Calculated properties

According to HSE06 with spin-orbit coupling where it matters, at 300 K, Al2Zn3Te6 (No. 146) has a density-of-states mass of the holes in HSE06 of 1.05 mₑ and a density-of-states mass of the electrons in HSE06 of 0.45 mₑ.
At the r2SCAN level, the Ti5In2N3 (01-15) surface (No. 166) shows a surface energy of 1.59 J/m2.
According to r2SCAN, SrLaO2Br (Cmcm) has a shear modulus of 12 GPa and a Young's modulus of 33 GPa.
According to r2SCAN+U, CaMn2O4 (Pbcm) has a net magnetic moment of 0.00 μB/atom.
At the r2SCAN with the gap of HSE06, with independent particles level, Ga4Ca3O9 (No. 35) shows a film's extinction coefficient k at 193 nm of 0.29 and a film's refractive index n at 193 nm of 2.06.
At the r2SCAN level, SnVTiC (No. 164) shows a formation energy of -0.59 eV/atom.
At the r2SCAN+rVV10 level, IrRu5 (No. 189) shows a bulk modulus of 358 GPa.
At the HSE06 level, zinc-blende beryllium polonide shows a calculated least direct gap of 2.53 eV and a calculated band gap with spin-orbit coupling of 1.37 eV.